Simulation summary

scalar-relativistic MP2 run on pair of neutral Zn and Sb atoms in vacuum, unrestricted formalism, lowest electronic state obtained (remark: unlike r2SCAN's) finished: net number of unpaired spins (2.2 Å apart) = 3
r²SCAN+rVV10 run on polar orthorhombic (Pca21) Hf0.5Zr0.5O2 with Nd on 18.8% of the cation sites and compensating vacancies on 4.69% of the O sites, stress-free, one quasi-random Hf13Zr13Nd6O61 cell, uniform polarization reversal through the tetragonal structure (remark: not checked against measurements; the polar phase is strongly distorted; the tetragonal structure is distorted; the reversed state isn't stable) finished: barrier to reach the tetragonal phase = 6.0 meV per formula unit
binary-encounter-Bethe (BEB) theory on Hartree-Fock orbitals with an ωB97M-V threshold run on gaseous GeF2(OH)2, name: difluorodihydroxygermane (remark: not checked against measurements) finished: electron-impact ionization rate coefficient (Maxwellian electrons, kT = 2 eV) = 2.1e-17 m³/s, electron-impact ionization rate coefficient (Maxwellian electrons, kT = 3 eV) = 3.4e-16 m³/s, electron-impact ionization rate coefficient (Maxwellian electrons, kT = 5 eV) = 3.8e-15 m³/s, electron-impact ionization rate coefficient (Maxwellian electrons, kT = 10 eV) = 3.1e-14 m³/s
r2SCAN run on amorphous indium gallium zinc oxide with an atomic ratio of In:Ga:Zn = 1:1:4, O atom (bonded to 1 In, 1 Ga and 1 Zn; 3.73 Å from the defect) at an O vacancy (charge 0; the missing O was bonded to 1 In, 1 Ga and 1 Zn; nearest metals In at 1.9 Å, Zn at 2.0 Å, Ga at 2.0 Å, Zn at 3.2 Å and Zn at 3.3 Å) (remark: such values missed their lab check; a learned potential made the glass; it may ionize in a larger cell) finished: quadrupole coupling C_Q of ¹⁷O = 5.17 MHz, field-gradient asymmetry η = 0.57
RPBE run on B2 RhAl in Pm-3m (remark: not checked against measurements) finished: ballistic conductance per area (across the (001) plane) = 0.478 ×10¹⁵ S/m², ballistic conductance per area (across the (110) plane) = 0.420 ×10¹⁵ S/m², ballistic conductance per area (across the (111) plane) = 0.427 ×10¹⁵ S/m², ballistic conductance per area (mean over all planes) = 0.440 ×10¹⁵ S/m²
r2SCAN run on Ru_ad on Si-terminated RuSi(111) (CsCl prototype), bulk-terminated, minimum-surface-energy termination (remark: not checked against measurements; this ideal face wouldn't be stable in equilibrium) finished: effective formation energy (against the bulk, stoichiometric crystal at 300 °C) = 1.30 eV
HSE06 run on monoclinic HfO2 in P21/c, W_Hf, overall spin moment 2 μB when the defect charge is -2, 1 μB when it is -3, metastable arrangement when it is -2 (remark: one charge is never the lowest (negative U); the same atoms are lower as another defect; one vibration describes it poorly; such values missed their lab check) finished: Huang Rhys factor (charge -2, from the geometry of charge -3) = 45, effective phonon energy (charge -2, along the -2/-3 configuration coordinate) = 24 meV, effective phonon energy (charge -3, along the -2/-3 configuration coordinate) = 30 meV
r2SCAN run on rutile O2Sn, Hf_Sn, in the q = 0 charge state (remark: such values missed their lab check, which had only other elements) finished: initial-state Sn 3d binding-energy shift from the perfect crystal (mean over 2 atoms 3.2 Å from the defect's centre) = 0.00 eV, initial-state Sn 3d binding-energy shift from the perfect crystal (mean over 3 atoms 3.7 Å from the defect's centre) = -0.01 eV
LAK on r²SCAN geometries run on amorphous In-Ga-Zn oxide (In:Ga:Zn = 3:1:1), O atom (bonded to 1 In and 2 Ga; to 2 In and 1 Ga without the defect; 2.46 Å from the defect) at interstitial H (charge -1; as H on metal; nearest metals In at 1.8 Å, In at 2.2 Å, Ga at 2.9 Å, In at 3.0 Å and Zn at 3.7 Å) (remark: such values missed their lab check; a learned potential made the glass; usually not the lowest form at this charge; includes a lasting rearrangement of the glass) finished: quadrupole coupling C_Q of ¹⁷O = 4.75 MHz
r²SCAN-D4//ωB97X-D3(BJ) run on gas-phase ion-pair formation e⁻ + GaMe(NH2)2 → Ga(NH2)2⁺ + CH3⁻ + e⁻ (remark: not checked against measurements) finished: thermochemical threshold energy at 0 K = 9.95 eV
r²SCAN-D4/SMD//B3LYP-D4 run on reaction in which Br2 in water oxidizes the indium–arsenic bond of the InAs model cluster InCl2(H2O)-AsH2, with 3 more explicit water molecules and 1 mol dm⁻³ etchant, oxidation in more than one step, not the most favourable route found (remark: this method missed its lab check; rough, as a constrained structure stands in for a saddle; the vibrations don't confirm a saddle; the metal has fewer neighbors than in many solids, so may react far more easily than its film; the metal may hold too few waters; ωB97M-V's barriers on metals are below measured ones) finished: Gibbs energy barrier at 25 °C (largest rise from the reactants or any minimum reached first) = 19.8 kJ/mol
r²SCAN+rVV10//rev-vdW-DF2 run on the reaction HCl* + O* → OH* + Cl* on Si-terminated Mo5Si3(110) (remark: not checked against measurements) finished: reaction energy (each species adsorbed separately) = -1.30 eV
CCSD(T)//ωB97X-D3(BJ) run on gas-phase dissociative ionization e⁻ + AsH2(vinyl) → AsH(vinyl)⁺ + H + 2 e⁻ (remark: not checked against measurements) finished: thermochemical threshold energy at 0 K = 11.11 eV
HSE06 ΔSCF run on SiO2 on 4H-SiC(11-20), Si atom (bonded to 1 O at 1.65 Å and 3 C at 1.84 to 1.89 Å; 1.9 Å from the defect's centre; 0.8 Å into the 4H-SiC from the interface) at a C dangling bond (backed by three Si) (charge 0; spin moment 1 μB; 0.9 Å into the 4H-SiC from the interface) in a stack (remark: atoms' shifts narrowly missed their lab check; one small model of the interface; the mean of any spin-split line; the frozen core made Si's shifts 12% too large in test molecules) finished: core-level Si 2p binding-energy shift (relative to the mean line inside the 4H-SiC without the defect) = 0.55 eV
ωB97M-V/SMD//B3LYP-D4 with no outer waters run on neutral complex [Ti(C3H4O3)(OH)2(H2O)2] in water, distorted octahedral, singlet, ligand bound by 1 alcohol O and 1 carboxyl O; ligand, in any protonation state: L-lactate finished: Wiberg bond order from Ti to the ligand's alcohol O = 0.98, Wiberg bond order from Ti to the ligand's carboxyl O = 0.44, lowest Wiberg bond order from Ti to hydroxide = 0.95, highest Wiberg bond order from Ti to hydroxide = 0.96, lowest Wiberg bond order from Ti to water = 0.25, highest Wiberg bond order from Ti to water = 0.29
r2SCAN run on amorphous InGaZnO4, O atom (bonded to 2 In and 2 Ga; 2.55 Å from the defect) at an O vacancy holding two H (charge 0; as two H on metals; the missing O was bonded to 3 In and 1 Zn; nearest metals In at 1.8 Å, Zn at 2.0 Å, In at 2.2 Å, In at 2.6 Å and Ga at 3.5 Å) (remark: not checked against measurements; a learned potential made the glass; includes a lasting rearrangement of the glass; with the core hole its sign may differ) finished: initial-state O 1s binding-energy shift (relative to its element's mean in the defect-free film) = 0.34 eV, initial-state O 1s binding-energy shift (relative to the same atom without the defect) = -0.26 eV
r²SCAN on HSE06 geometries run on beta-Ga2O3 in C2/m, C on O's site next to a vacancy of O, charge +1, spin 1/2, on the O site with 3 Ga at a mean 1.91 Å and the O site with 4 Ga at a mean 2.01 Å, about Cs symmetry, nucleus: Ga with 4 O at 1.79 to 2.04 Å, part of the defect, 4.96 Å from the atom with the most spin (remark: this charge is never the stable one) finished: quadrupole coupling eQVzz/h of ⁶⁹Ga = 59.7 MHz, net spin on the atom (in its Voronoi cell) = 0.000 electrons
r²SCAN+rVV10 run on amorphous SiO2 with 4.1 OH/nm², reaction O-[C8H11O2Si]* + MoCl5 → O-MoCl4* + [C8H11O2Si]Cl at a full inhibitor layer of trimethoxy(phenyl)silane (bound by SiPh(OMe)3 + H* → SiC8H11O2* + CH4O; 2.1 per nm²), in-plane cell area 1.45 nm² (remark: an unconfirmed saddle; one patch of a glass that a learned potential made; the slab has a lower form) finished: reacting Si-Cl distance at the transition state = 2.43 Å, reacting Mo-O distance at the transition state = 2.04 Å, reacting Si-O distance at the transition state = 2.18 Å, reacting Mo-Cl distance at the transition state = 2.42 Å
r²SCAN-D4/SMD//B3LYP-D4 run on aqueous cleavage of the Si-O bond of SiF2-O in the ring SiF2O(SiH2O)4 (a cluster model of SiO2) by water (helped by H3PO4), explicit solvation by 3 further H2O, 1 mol dm⁻³ etchant, by an associative mechanism (remark: this method missed its lab check) finished: Gibbs energy of the reactant complex relative to the separated reactants (25 °C) = 21.3 kJ/mol, Gibbs energy of the first transition state relative to the separated reactants (Si-O forms and H transfer, 25 °C) = 43.8 kJ/mol, Gibbs energy of the first intermediate relative to the separated reactants (adduct, 25 °C) = 37.6 kJ/mol, Gibbs energy of the second intermediate relative to the separated reactants (adduct, 25 °C) = 39.9 kJ/mol, Gibbs energy of the third transition state relative to the separated reactants (Si-O breaks, 25 °C) = 51.5 kJ/mol, Gibbs energy of the product complex relative to the separated reactants (25 °C) = 14.3 kJ/mol
r2SCAN run on WSi2 in I4/mmm, C11b structure, under a constant hydrostatic pressure of 8 GPa, in tension along [001], other stresses relaxed, stress and strain counted from the hydrostatic state (remark: past the first instability in r2SCAN) finished: strain enthalpy (at 10% tensile strain) = 180.2 meV/atom, strain enthalpy (at 12.5% tensile strain) = 259.7 meV/atom, strain enthalpy (at 15% tensile strain) = 344.4 meV/atom, strain enthalpy (at 17.5% tensile strain) = 431.6 meV/atom, strain enthalpy (at 20% tensile strain) = 518.8 meV/atom, strain enthalpy (at 22.5% tensile strain) = 603.7 meV/atom
r²SCAN-D4/SMD//B3LYP-D4 run on Ge(OH)3-OSiH3 + OH⁻ reaction (aqueous, Ge-O cleavage, SiGe oxide cluster model), explicit solvation by 3 further H2O, 1 mol dm⁻³ etchant, by an associative mechanism (remark: this method missed its lab check) finished: Gibbs energy barrier at 25 °C (largest rise from the reactants or any minimum reached first) = 25.9 kJ/mol, log10 of the Eyring rate per bond in s⁻¹ (25 °C, 1 mol/L of etchant) = 8.3
r²SCAN on HSE06 geometries run on 4H-CSi, N_i-N_i, 4H polytype, charge +1, spin 1/2, about C1 symmetry, nucleus: C with 4 Si at 1.79 to 1.90 Å, 2.81 Å from the atom with the most spin (remark: this charge is never the stable one) finished: net spin on the atom (in its Voronoi cell) = 0.034 electrons
HSE06 on r²SCAN+rVV10 geometries run on ilmenite modification of PbSnO3, stress σ = 0 (remark: not checked against measurements; the ilmenite-type cell's phonons weren't tested) finished: energy relative to the perovskite phase = -355.8 meV per formula unit
PBEsol ΔSCF on r²SCAN+rVV10 geometries run on bare Mo(110), Si atom (bonded to 3 Cl and Si; one of 2 alike) of intact adsorbed Si2Cl6, coverage 0.89 per nm² (remark: its lab check passed, but had no case like this; at best metastable, as a reacted form is lower) finished: core-level Si 2p3/2 binding energy (from the Fermi level, calibrated to one measured line) = 102.36 eV